Computed values

| compound | symmetry | case | functional | remark | substitution energy E<sub>sub</sub> [eV] |
|---|---|---|---|---|---|
| NaYP₂O₇ | P2₁, No. 4 | germanium replacing phosphorus (site 1 of 2), 1 of 8 replaced | r²SCAN | - | 5.4 |
| Ti<sub>4</sub>TaAl<sub>2</sub>C<sub>3</sub> | R3m, #160 | Cl atom occupying a C lattice site (site 3 of 3), on 1 of 12 sublattice sites | N12 | doubtful: it includes the strain energy of another functional's geometry | 1.4 |
| LaPdBi<sub>2</sub> | C2/m, #12 | Mg atom occupying a Bi lattice site (4-fold site), on 1 of 16 sublattice sites | PET-OMAD-S (machine-learned potential) | - | 0.0 |
| Rh2CuSi | Fm-3m | Mn substituting for Cu, 1 in 8 | GGA-PBEsol | - | -0.1 |
| monoclinic Ag<sub>2</sub>CO<sub>3</sub> | - | Zr atom occupying an Ag lattice site, on 1 of 12 sublattice sites | HSE | doubtful: it includes the strain energy of another functional's geometry | -3.0 |
| Pb<sub>3</sub>SnSe<sub>2</sub>Te<sub>2</sub> | P4mm, #99 | Ag atom occupying a Sn lattice site, on 1 of 4 sublattice sites | rVV10 | - | 0.9 |
| Ga3AlAs4 | P3m1 | Si substituting for As (site 1 of 4), 1 in 16 | r²SCAN | - | 1.6 |
| PtPd<sub>2</sub>Al | I4/mcm, #140 | Mn atom occupying a Pt lattice site, on 1 of 8 sublattice sites | r2SCAN+rVV10 | - | -0.1 |
| Ag<sub>2</sub>Al<sub>2</sub>SSe<sub>3</sub> | C2, #5 | P atom occupying a S lattice site, on 1 of 4 sublattice sites | r²SCAN | - | 2.0 |
| Ta<sub>4</sub>InC<sub>2</sub>P | P-6m2, #187 | Nb atom occupying a Ta lattice site (site 1 of 2), on 1 of 16 sublattice sites | r²SCAN | - | -0.2 |
| scheelite-type BaWO<sub>4</sub> | - | Mn atom occupying a W lattice site, on 1 of 4 sublattice sites | BEEF-vdW | doubtful: it includes the strain energy of another functional's geometry | 3.9 |
| HfNiSi<sub>2</sub> | P4/nmm, #129 | Ag atom occupying a Ni lattice site, on 1 of 8 sublattice sites | r²SCAN | - | 2.2 |
| Ru<sub>2</sub>IrCo<sub>3</sub> | Amm2, #38 | Ag atom occupying a Ru lattice site (site 1 of 2), on 1 of 12 sublattice sites | GGA-PBEsol | - | 1.6 |
| Sc<sub>2</sub>WRh<sub>9</sub> | P4/mmm, #123 | Cd atom occupying a Sc lattice site, on 1 of 8 sublattice sites | HSE | - | 2.9 |
| Sc<sub>4</sub>C<sub>3</sub> | I-43d, #220 | Sr atom occupying a Sc lattice site, on 1 of 16 sublattice sites | optPBE-vdW | - | 3.3 |
| YSb<sub>4</sub>Te<sub>7</sub> | P-3m1, #164 | Bi atom occupying a Sb lattice site (3-fold site), on 1 of 12 sublattice sites | HSE06+D3(BJ) | - | -0.3 |
| Ca2Pd4SnGe3 | C222 | Zn substituting for Ge (4-fold site), 1 in 9 | LDA | doubtful: it includes the strain energy of another functional's geometry | -0.1 |
| delta-AuSn | P6<sub>3</sub>/mmc, #194 | Be atom occupying an Au lattice site, on 1 of 16 sublattice sites | HSE | doubtful: it includes the strain energy of another functional's geometry | 0.9 |
| Pd<sub>6</sub>Sn<sub>2</sub>Te | P-62m, #189 | Fe atom occupying a Pd lattice site (13-fold site), on 1 of 18 sublattice sites | HSE | doubtful: it includes the strain energy of another functional's geometry | 1.5 |
| PtCu<sub>3</sub> | Pm-3m, #221 | Ca atom occupying a Pt lattice site, on 1 of 8 sublattice sites | BEEF-vdW | doubtful: it includes the strain energy of another functional's geometry | 1.0 |
| NaAg<sub>3</sub>TiTe<sub>4</sub> | P-43m, #215 | Mn atom occupying an Ag lattice site, on 1 of 12 sublattice sites | MS1 | doubtful: it includes the strain energy of another functional's geometry | 0.1 |
| L11 PdAg | - | Cu atom occupying a Pd lattice site, on 1 of 16 sublattice sites | GGA-PBEsol | - | 0.2 |
| Sc<sub>2</sub>Rh<sub>5</sub>AlB<sub>2</sub> | P4/mbm, #127 | C atom occupying a B lattice site, on 1 of 8 sublattice sites | HSE | doubtful: it includes the strain energy of another functional's geometry | 2.2 |
| Ru<sub>2</sub>CoNi<sub>2</sub>Al<sub>5</sub> | P4/mmm, #123 | Ir atom occupying a Ru lattice site, on 1 of 8 sublattice sites | GAM | doubtful: it includes the strain energy of another functional's geometry | -0.6 |
| NaAg2PS4 | I-42m | Si substituting for P, 1 in 4 | rVV10 | - | -0.7 |
| Nb<sub>6</sub>VPd | I4/mmm, #139 | Ta atom occupying a vanadium lattice site, on 1 of 4 sublattice sites | r²SCAN | - | -0.2 |
| Pd<sub>6</sub>SnBi<sub>2</sub> | Cm, #8 | Sb atom occupying a Sn lattice site, on 1 of 4 sublattice sites | BEEF-vdW | doubtful: it includes the strain energy of another functional's geometry | 0.4 |
| V3Mn2Fe | P4/mmm | Cr substituting for Mn, 1 in 8 | GGA-PBEsol | - | 0.2 |
| stannite ZnCu₂GeS₄ | I4̄2m | O-on-S substitution, 1 of 16 replaced | HSE | doubtful: it includes the strain energy of another functional's geometry | -0.6 |
| ordered In<sub>0.625</sub>Ga<sub>0.375</sub>As | R3, #146 | Pb atom occupying a Ga lattice site, on 1 of 6 sublattice sites | r2SCAN+SOC | doubtful: it includes the strain energy of another functional's geometry | 0.9 |
| SrPuO<sub>4</sub> | R-3m, #166 | N atom occupying an O lattice site (4-fold site), on 1 of 16 sublattice sites | GGA-PBEsol | - | 4.0 |
| Sr<sub>2</sub>Pt<sub>4</sub>GaAl<sub>3</sub> | C222, #21 | Ba atom occupying a Sr lattice site, on 1 of 6 sublattice sites | SevenNet-l3i5 (machine-learned potential) | - | 0.4 |